CN on the (100) surface of iridium
functional: optB88-vdW//rev-vdW-DF2
remark: the same calculation in rev-vdW-DF2 missed its lab check
formation energy E_f with respect to gaseous CH₄, NH₃ and H₂: 1.59 eV

one oxygen atom on free-standing monolayer hexagonal BN with a four-atom pore made by removing one N and its three neighbours, at the penetration transition state
functional: r²SCAN+rVV10
remark: bonds of the sheet break open
highest harmonic wavenumber of the guest with the sheet frozen: 804 cm-1
harmonic frequency of the adsorbate's 2nd highest mode (frozen substrate): 718 cm-1

the intermediate in the aqueous cleavage of the Si-C bond of Si(OH)F2-CH3 (a cluster model of a low-k organosilicate) by water (helped by NH3), 3 further explicit waters, etchant at 1 mol/L, associative path; at this point: adduct
functional: B3LYP-D4/C-PCM
internuclear distance of the scissile Si–C bond to the leaving group: 1.871 Å

amorphous GaZnO_x (Ga/Zn = 1/1), Zn atom (with a share of the trapped electrons; neighbours O at 2.02, 2.06 and 2.09 Å; nearest metal Ga at 2.52 Å; 1.53 Å from the defect) at an O vacancy (charge 0; the missing O was bonded to 2 Ga and 1 Zn; nearest metals Zn at 1.5 Å, Ga at 1.6 Å, Ga at 2.5 Å, Zn at 3.0 Å and Ga at 3.3 Å)
functional: LAK on r²SCAN geometries
remark: such values missed their lab check; a learned potential made the glass
C_Q(⁶⁷Zn): -16.3 MHz
EFG asymmetry parameter η: 0.44

VSi₂ (P6₂22, no. 180), antisite mixing between the sublattices, chemical long-range order 0.76 (1 ordered, 0 random), spin-polarized from a ferromagnetic start
functional: PBEsol
closest V···V contact: 2.42 Å
closest V···Si contact: 2.35 Å
closest Si···Si contact: 2.37 Å

tetragonal perovskite PbTiO₃, platinum dopant on a titanium site
functional: r2SCAN
minimum Pt–O interatomic distance in charge state +1: 1.88 Å
displacement of Pt from the lattice site in charge state +1: 0.37 Å
minimum Pt–O interatomic distance in charge state 0: 1.97 Å
displacement of Pt from the lattice site in charge state 0: 0.35 Å
minimum Pt–O interatomic distance in charge state -2: 2.00 Å
displacement of Pt from the lattice site in charge state -2: 0.24 Å

the gas-phase ligand exchange MoO2(acac)2 + SiH2I2 → MoO2(acac)I + SiH2IOC(CH3)(CHC(CH3)(O)), acac: acetylacetonate
functional: PW6B95-D3(BJ)//ωB97X-D3(BJ)
remark: not checked against measurements
298 K reaction enthalpy: 13.8 kJ mol⁻¹

amorphous GaZnO_x (Ga/Zn = 5/1), O atom (bonded to 3 Ga; 2.37 Å from the defect) at interstitial H (charge -1; as H on metal; nearest metals Ga at 1.5 Å, Ga at 2.4 Å, Ga at 2.6 Å, Ga at 3.0 Å and Ga at 3.1 Å)
functional: r2SCAN
remark: not checked against measurements; a learned potential made the glass; usually not the lowest form at this charge; without the cell's charged background, about 0.2 eV higher per unit of positive charge; with the core hole its sign may differ
O 1s binding energy shift in the initial-state approximation, relative to the O mean in the pristine film: 0.46 eV
initial-state chemical shift of the O 1s XPS binding energy from the same atom's defect-free value: -0.25 eV

hydroxylated (101) face of α-cristobalite SiO₂ with 4.9 OH nm⁻² present as single silanols, band of the Si-O stretch of OH bonded to Si (the lower in wavenumber of 2 such; one mode per cell) at the reacting site after the step O-H* + Mo(NtBu)2(NMe2)2 → O-Mo(NtBu)2(NMe2)* + HNMe2, in-plane cell area of 1.6 nm²
functional: r²SCAN+rVV10
remark: the product may have lower forms
mean bond distance of the stretching bonds: 1.633 Å
k∥ (Cartesian, interatomic, along the bond): 25.5 eV/Å²

amorphous InZnO_x (In/Zn = 2/1), Zn atom (bonded to 4 O; 2.73 Å from the defect) at an O vacancy (charge +2; the missing O was bonded to 2 In and 1 Zn; nearest metals Zn at 1.5 Å, In at 2.1 Å, Zn at 2.7 Å, In at 2.9 Å and Zn at 3.1 Å)
functional: LAK on r²SCAN geometries
remark: such values missed their lab check; a learned potential made the glass
C_Q(⁶⁷Zn): -14.3 MHz

homogeneous gas-phase protolytic reaction between SiH₂Br₂ and H₂ producing SiH₃Br and HBr
functional: transition-state theory with Eckart tunneling on ωB97M-V//ωB97X-D3(BJ)
remark: this method missed its lab check on rates
decadic logarithm of the fraction of reactive collisions in the infinite-pressure limit at 100 °C: -32.6
decadic logarithm of the fraction of reactive collisions in the infinite-pressure limit at 200 °C: -26.4
decadic logarithm of the fraction of reactive collisions in the infinite-pressure limit at 300 °C: -22.3
decadic logarithm of the fraction of reactive collisions in the infinite-pressure limit at 400 °C: -19.4

A-La₂O₃, copper dopant on a lanthanum site, overall spin moment 1 μB when the defect charge is +1, 0 μB when it is 0
functional: HSE06
remark: it has rearranged away from the named sites; the same atoms are lower as another defect; from an extrapolated curve; such values missed their lab check
reorganization energy in charge state +1, from the optimized geometry of charge state 0: 0.95 eV
HR factor, q = +1, starting at the q = 0 geometry: 36

Ti(CH3)Cp adsorbed on Si/Ti-terminated C54-TiSi2(131) (axes a < b < c)
functional: r²SCAN+rVV10//rev-vdW-DF2
remark: the same calculation in rev-vdW-DF2 missed its lab check
formation energy relative to Ti(s), CH₄(g) and H₂(g): 3.39 eV

MgAl₂O₄ spinel (Fd3̄m, no. 227), interstitial argon atom
functional: r2SCAN
remark: the guest may have taken a host atom's site; this charge state isn't settled
minimum Ar–Mg interatomic distance in charge state +3: 2.49 Å

amorphous In-Ga-Zn oxide (In:Ga:Zn = 3:2:1), O atom (bonded to 1 In and 2 Ga; 2.71 Å from the defect) at an O vacancy (charge +2; the missing O was bonded to 1 In, 1 Ga and 1 Zn; nearest metals Ga at 2.1 Å, Zn at 2.1 Å, In at 2.2 Å, Ga at 3.1 Å and Ga at 3.3 Å)
functional: HSE06 on r²SCAN geometries
remark: such values missed their lab check; a learned potential made the glass
oxygen-17 quadrupolar coupling C_Q: 6.57 MHz

a single Ag adatom at an A step (with a square microfacet) of Cu(111)
functional: r²SCAN+rVV10
remark: this method missed its lab check on barriers
Ed on the upper terrace (hop mechanism): 0.050 eV
step-edge diffusion barrier (hopping along the step's foot): 0.211 eV
interlayer hopping barrier Ea, upper step edge → lower terrace: 0.538 eV
ΔEES for the hopping mechanism, ETS(descent) − ETS(terrace): 0.505 eV
descent saddle-point energy for the exchange mechanism, relative to the upper-edge adsorption site: 0.534 eV
excess energy of the exchange-descent transition state over the terrace-diffusion transition state: 0.501 eV

Li/Hf co-substituted wurtzite GaN with cation-site fractions of 12.5% Li and 25% Hf, zero stress, one Ga₃₀Hf₁₂Li₆N₄₈ SQS supercell, coherent switching path through the planar layered-hexagonal structure
functional: LDA
remark: not checked against measurements
ΔEsw (switching barrier): 134.4 meV per formula unit
relative energy of the reversed state (initial state = 0, dopants not redistributed): -1.2 meV per formula unit
Ps along c (ΔP/2): 111.6 μC cm⁻²

Pca2_1 HfO₂ (011) slab in vacuum (8 cation layers), 1 by 2 cell, polar axis c, positive face gains 1 F⁻ and negative face has as many O swapped out for F per 74 Å² cell
functional: PBEsol on r²SCAN+rVV10 geometries
remark: not checked against measurements; includes the effect of the field from its faces' net charge; the bare film is only metastable
per-pair energy of placing charges on the bare film's surfaces by reaction with HF and elimination of H₂O (negative means energetically favourable): -4.391 eV

amorphous InZnO_x (In/Zn = 1/1), O atom (bonded to 2 In and 2 Zn; 3.12 Å from the defect) at an O vacancy holding one H (charge -1; as H on metal; the missing O was bonded to 1 In and 2 Zn; nearest metals Zn at 1.7 Å, In at 1.9 Å, Zn at 2.0 Å, Zn at 3.1 Å and Zn at 3.4 Å)
functional: r2SCAN
remark: such values missed their lab check; a learned potential made the glass; it may ionize in a larger cell; metals trap two of the electrons, and in HSE06 such forms are almost never as stable as charge +1
oxygen-17 quadrupolar coupling C_Q: 2.51 MHz
EFG asymmetry parameter η: 0.51

Pt cluster with 4 atoms on Rh(111), most stable cluster geometry obtained, surface reaction not included
functional: PBEsol
remark: the same calculation in r2SCAN+rVV10 missed its lab check; a larger cell may hold a lower, longer shape
energy per atom to break the cluster up completely into isolated adatoms on the surface: 0.49 eV
detachment energy of one atom to an isolated adatom: 0.58 eV
excess energy per atom relative to the bulk metal: 0.69 eV
E_2 + E_2 − EN (adsorbed clusters, N the total number of atoms): 1.06 eV

CH3O adsorbed on Mo(110) precovered with 3.6 PF3 per nm², 1.12 nm² cell
functional: rev-vdW-DF2
adsorbate net charge from Bader charge analysis: -0.54 e
adsorption-induced work function change: -0.13 eV
upper end of the adsorbate's harmonic vibrational spectrum: 3059 cm-1

amorphous Al₂O₃ (7.2 OH/nm²), etch step *Al + *OH + HF(g) → *Al-F + H2O(g) (HF turning OH into H2O), surface area of 1.11 nm² per cell
functional: RPBE//r²SCAN+rVV10
remark: not checked against measurements; a barrierless path may exist; a better way to the gas may need less; one patch of a glass that a learned potential made; other bonds change too; the surface is metastable, as it has a lower form
highest overall barrier between any state and a later state, with the desorption step counted: 1.09 eV

hexagonal BN, complex of a silicon dopant on a boron site and a vacant nitrogen site, at the measured lattice, charge +1, spin 1/2, about C2 symmetry, nucleus: B with 3 N at 1.42 to 1.45 Å, 2.48 Å from the atom with the most spin, mean of 2 alike
functional: HSE06
remark: in a test radical the isotropic part was over 25% off the all-electron value
¹¹B Fermi contact term A_iso: 7.48 MHz
b(¹¹B) (A∥ = a + 2b): 1.16 MHz

amorphous InGaZnO₄ with a surface OH density of 6.9 nm⁻², N atom (in C11H24N3Zr; bonded to H, 2 C and Zr; donating an H bond to O) of reacted ZrCp(NMe2)3 (turned into C11H24N3Zr (with H from the slab, on Ga and O)), surface coverage 0.86 nm⁻²
functional: HSE06 ΔSCF on r²SCAN+rVV10 geometries
remark: not checked against measurements; one small patch, and a learned potential made the glass; the surface is metastable, as it has a lower form; other products may be lower
shift in N 1s binding energy from N bonded to 2 C and Zr in gas-phase ZrCp(NMe2)3 (mean over 3 atoms): 1.91 eV